compound & space group & case & method & calculated E_gap [eV] \\
\hline
rhombohedral MgSc₂O₄ & R3m, No. 160 & same cell size and shape as MgGa₂O₄ & DD-RSH-CAM & 7.93 \\